With harmonic transition-state theory on rev-vdW-DF2, we obtain for the reaction CH3C(CH2)OH* → CH3C(CH)OH* + H* on Ru(10-11) (remark: this method missed its lab check on barriers) a lg(k_fwd/s⁻¹) at 200 °C of 10.6, a lg(k_fwd/s⁻¹) at 300 °C of 11.1, a lg(k_fwd/s⁻¹) at 400 °C of 11.4, a log10 of the reverse rate coefficient in s⁻¹ per surface site at 300 °C, for unit coverages of the reacting species of 5.8 and a base-10 logarithm of the reactive sticking coefficient at 300 °C of 0.0.

With harmonic transition-state theory on r2SCAN+rVV10//rev-vdW-DF2, we obtain for the reaction CHCCH* → CHCC* + H* on Mo(111) (remark: the same calculation in rev-vdW-DF2 missed its lab check on barriers) a lg(k_fwd/s⁻¹) at 200 °C of 8.1, a lg(k_fwd/s⁻¹) at 300 °C of 9.1, a lg(k_fwd/s⁻¹) at 400 °C of 9.8 and a log10 of the reverse rate coefficient in s⁻¹ per surface site at 300 °C, for unit coverages of the reacting species of 4.1.

Calculations on the surface reaction CHCCCHCHC_ads → CCHCHC_ads + CHC_ads over Rh(211) with harmonic transition-state theory on rev-vdW-DF2 (remark: this method missed its lab check on barriers) yield a lg(k_fwd/s⁻¹) at 200 °C of 2.5, a lg(k_fwd/s⁻¹) at 300 °C of 4.4, a lg(k_fwd/s⁻¹) at 400 °C of 5.8 and a log10 of the reverse rate coefficient in s⁻¹ per surface site at 300 °C, for unit coverages of the reacting species of -1.8.